Calculated properties

Calculations on an O vacancy in amorphous In-Y oxide (In:Y = 5:1) (Fermi level at the conduction band minimum, against ½O2) with r2SCAN (remark: a learned potential made the glass; not checked against measurements; some of its traps are shallow in r2SCAN, and may ionise in a larger cell; at some sites another trap is over 1 eV lower) yield a site-to-site standard deviation of the formation energy in charge state 0 of 1.01 eV.
Calculations on V_O in amorphous Ga-Sn-Zn-O (Ga:Sn:Zn = 1:2:4 at. ratio) (E_F at the CBM, referenced to ½O2) with DD-PBE0 (remark: a learned potential made the glass; not checked against measurements) yield a site-to-site standard deviation of the formation energy in charge state +2 of 0.89 eV.
Calculations on an O vacancy holding one H in amorphous In-Nb oxide (In:Nb = 5:1) (Fermi level at the conduction band minimum, against ½O2 and ½H2) with HSE06 (remark: a learned potential made the glass; not checked against measurements; single trapped electrons weren't searched, and may be lower in hybrids) yield a site-to-site standard deviation of the formation energy in charge state +1 of 0.21 eV.
Calculations on interstitial Cl in amorphous In-Zn oxide (In:Zn = 1:3) (Fermi level at the conduction band minimum, against ½Cl2) with HSE06 (relaxed in HSE06) (remark: a learned potential made the glass; not checked against measurements) yield a site-to-site standard deviation of the formation energy in charge state -1 of 0.25 eV.
With HISS, we obtain for hydrogen interstitial defect in a-In-W-O, In/W = 14/1 (E_F at the CBM, referenced to ½H2) (remark: a learned potential made the glass; not checked against measurements; single trapped electrons weren't searched, and may be lower in hybrids) a site-to-site standard deviation of the formation energy in charge state +1 of 0.31 eV and a standard deviation of the formation energy over sites in charge state -1 (only hydride configurations counted for charge -1) of 0.22 eV.
Calculations on interstitial hydrogen in amorphous indium gallium magnesium oxide (In:Ga:Mg = 1:1:1) (E_F at the CBM, referenced to ½H2) with HSE06 (remark: a learned potential made the glass; not checked against measurements) yield a site-to-site standard deviation of the formation energy in charge state +1 of 0.27 eV and a standard deviation of the formation energy over sites in charge state -1 (only hydride configurations counted for charge -1) of 0.26 eV.
Calculations on Cl_i in a-In2O3 (E_F at the CBM, referenced to ½Cl2) with DD-PBE0 (remark: a learned potential made the glass; not checked against measurements) yield a site-to-site standard deviation of the formation energy in charge state -1 of 0.37 eV.
With HISS, we obtain for a single H trapped at an O vacancy in amorphous In–Sc–O with an In:Sc cation ratio of 5:1 (Fermi level at E_c, μ referenced to ½E[O2] and ½E[H2]) (remark: a learned potential made the glass; not checked against measurements) a site-to-site standard deviation of the formation energy in charge state +1 of 0.27 eV.
With HSE06 (relaxed in HSE06), we obtain for interstitial O in amorphous In-Zn oxide (In:Zn = 5:1) (Fermi level at the conduction band minimum, against ½O2) (remark: a learned potential made the glass; not checked against measurements, and a related check on crystals missed) a site-to-site standard deviation of the formation energy in charge state 0 of 0.19 eV.
With HISS, we obtain for O-vacancy defect in an a-In-Ga-O film composition of In:Ga = 1:1 (atomic) (E_F at the CBM, referenced to ½O2) (remark: a learned potential made the glass; not checked against measurements) a site-to-site standard deviation of the formation energy in charge state +2 of 0.78 eV.
With HISS, we obtain for N on O's site in amorphous In-Ga oxide (In:Ga = 1:5) (Fermi level at the conduction band minimum, against ½N2 and ½O2) (remark: a learned potential made the glass; not checked against measurements, and a related check on crystals missed) a site-to-site standard deviation of the formation energy in charge state +1 of 0.64 eV and a site-to-site standard deviation of the formation energy in charge state -1 of 0.46 eV.
With HISS, we obtain for chlorine interstitial defect in a-In-Zn-O, In/Zn = 2/1 (E_F at the CBM, referenced to ½Cl2) (remark: a learned potential made the glass; not checked against measurements) a site-to-site standard deviation of the formation energy in charge state -1 of 0.28 eV.